Simulation summary

We ran r2SCAN on CaYZnIn (P4mm) and found that its nearest neighbours (Y–Zn) is 3.07 Å, its nearest neighbours (Ca–Zn) is 3.20 Å and its nearest neighbours (Y–In) is 3.26 Å.

When Li7FeN4 (P21/m) is calculated with r2SCAN, the volume is 8.9 Å³/atom.

When Pb2Cu(OH)4Cl2 (P4mm) is calculated with r²SCAN+U+rVV10, the magnetic moment is 0.00 μB/atom.

When LiTlMoCl6 (C2) is calculated with r²SCAN+U+rVV10, the electrons per atom (filled shells, Tl 6s) is 1.9, the band centre from the valence band top (filled shells, Tl 6s) is -3.07 eV, the electrons per atom (filled shells, Tl 6p) is 0.7, the electrons per atom (filled shells, Mo 4d) is 4.4, the electrons per atom (filled shells, Cl 3p) is 5.4 and the band centre from the valence band top (filled shells, Cl 3p) is -2.42 eV.

We ran r2SCAN on Li4Yb(BO3)2 (Pnnm) and found that its electrons per atom (filled shells, O 2p) is 5.1 and its band centre from the Fermi level (filled shells, O 2p) is -7.63 eV.

When HfZrAu2Ge4 (P4mm) is calculated with r2SCAN, the states at the Fermi level is 0.38 per eV per atom.

We ran HSE06 on CoFeV4O12 (P1) and found that its calculated least direct gap is 1.85 eV.

We ran r2SCAN on LaCu2Ga2 (I4/mmm) and found that its interband ε2 (0.5 eV) is 50, its interband ε2 (0.75 eV) is 36, its interband ε2 (1 eV) is 38, its interband ε2 (1.25 eV) is 29, its interband ε2 (1.5 eV) is 19 and its interband ε2 (2 eV) is 14.

When Y2Pd2Ge3 (Cmcm) is calculated with r2SCAN, the interband ε2 (0.5 eV) is 35, the interband ε2 (0.75 eV) is 21, the interband ε2 (1 eV) is 23, the interband ε2 (1.25 eV) is 24, the interband ε2 (1.5 eV) is 21 and the interband ε2 (2 eV) is 18.

When Tl3PrPm2Te6 (C2/m) is calculated with r²SCAN+rVV10, the nearest neighbours (Pm–Te) is 3.16 Å, the nearest neighbours (Pr–Te) is 3.19 Å and the nearest neighbours (Tl–Te) is 3.42 Å.

When LaAgZn3 (P63/mmc) is calculated with r2SCAN, the electrons per atom (filled shells, Zn 3d) is 10 and the band centre from the Fermi level (filled shells, Zn 3d) is -7.45 eV.

We ran r2SCAN on SrCaLa2Co (P4/mmm) (remark: metallic, and in good metals electrons carry most of the heat) and found that its bulk over shear modulus is 1.80, its longitudinal sound speed is 3.49 km/s, its transverse sound speed is 1.97 km/s, its mean sound speed is 2.19 km/s, its Debye temperature is 198 K and its minimum lattice thermal conductivity is 0.38 W/(m K).

We ran r²SCAN+rVV10 on PdBi4 (P4/nbm) and found that its calculated band gap is 0.00 eV.

When tantalum oxynitride (TaON) (I41md) is calculated with r2SCAN, the gap slope with pressure is -5.2 meV/GPa, the calculated gap slope with log volume is 1.10 eV, the calculated least direct gap slope with log volume is 0.41 eV and the hydrostatic bulk modulus is 209 GPa.

We ran r2SCAN on LaMg5 (P6/mmm) and found that its volume is 26.3 Å³/atom.

We ran r2SCAN on FePd15Cu4 (P4/mmm) and found that its nearest neighbours (Fe–Pd) is 2.71 Å, its nearest neighbours (Pd–Cu) is 2.71 Å and its nearest neighbours (Pd–Pd) is 2.71 Å.

We ran r²SCAN+rVV10 on Sr2AuP (R-3m) and found that its electron mass (in the ab plane) is 0.31 m_e and its electron mass (along c) is 0.24 m_e.

We ran r2SCAN on MoFe4Ir (F-43m) and found that its sizes of spin moments (with spin-orbit coupling, Mo) is 1.02 μB, its sizes of spin moments (with spin-orbit coupling, Fe) is 2.56 μB, its sizes of spin moments (with spin-orbit coupling, Ir) is 0.35 μB and its net spin moment (with spin-orbit coupling) is 9.02 μB per formula unit.

We ran r2SCAN on Y9Mg4Pt (P63/mmc) and found that its mean Bader basin volume (Y) is 26.9 Å³, its mean Bader basin volume (Mg) is 30.9 Å³ and its mean Bader basin volume (Pt) is 39.5 Å³.

We ran r2SCAN on BaLaSi (Pnma) and found that its states at the Fermi level is 0.52 per eV per atom.

When Sc6IrSn2 (P-62m) is calculated with r2SCAN, the states at the Fermi level per eV per atom of its element (Sc 3d) is 0.78, the states at the Fermi level per eV per atom of its element (Ir 5d) is 0.23, the states at the Fermi level per eV per atom of its element (Sn 5s) is 0.009 and the states at the Fermi level per eV per atom of its element (Sn 5p) is 0.28.

When TiNb4In (Cmmm) is calculated with r2SCAN, the formation energy is -0.10 eV/atom.

We ran r²SCAN+rVV10 on Tl2BaTcI8 (P-1) and found that its electrons per atom (filled shells, Tl 6s) is 2.0, its band centre from the valence band top (filled shells, Tl 6s) is -4.05 eV, its electrons per atom (filled shells, Tl 6p) is 1.0, its electrons per atom (filled shells, Ba 5p) is 6.0, its band centre from the valence band top (filled shells, Ba 5p) is -13.08 eV and its electrons per atom (filled shells, Tc 4d) is 5.6.

When SrScSn (Pnma) is calculated with r2SCAN, the volume is 31.0 Å³/atom.

When HfZr2In (P4/mmm) is calculated with r2SCAN, the states at the Fermi level is 0.91 per eV per atom.

We ran r²SCAN+U+rVV10 on CsCdCrCl6 (P312) and found that its electrons per atom (filled shells, Cl 3p) is 5.6 and its band centre from the valence band top (filled shells, Cl 3p) is -1.48 eV.

When TlBa2LaCu2O7 (Pmm2) is calculated with r2SCAN, the energy above hull is 0.0 meV/atom, the cohesive energy is 4.95 eV/atom, the density is 7.32 g/cm³ and the formation energy with spin-orbit coupling is -2.041 eV/atom.

We ran HSE06 on CaMn(SO4)2 (P-3m1) and found that its calculated band gap is 6.15 eV.

When Li3Mg2UO6 (C2/m) is calculated with r²SCAN+U, the formation energy is -2.85 eV/atom.

When LaY3 (Cmmm) is calculated with r2SCAN, the plasma frequency is 2.90 eV, the rms Fermi velocity is 2.92 ×10⁵ m/s, the resistivity times mean free path is 18.1 ×10⁻¹⁶ Ω m², the lowest plasma frequency is 2.70 eV, the highest plasma frequency is 3.25 eV and the resistivity times mean free path along best axis is 15.2 ×10⁻¹⁶ Ω m².

We ran r2SCAN on Sc3Mo4 (I4/mmm) and found that its plasma frequency is 3.98 eV, its rms Fermi velocity is 3.76 ×10⁵ m/s, its resistivity times mean free path is 12.5 ×10⁻¹⁶ Ω m², its lowest plasma frequency is 2.10 eV, its highest plasma frequency is 4.65 eV and its resistivity times mean free path along best axis is 9.33 ×10⁻¹⁶ Ω m².

We ran r2SCAN on TiNb3Mn4 (P4/mmm) and found that its interband ε2 (3 eV) is 29 and its interband ε2 (5 eV) is 15.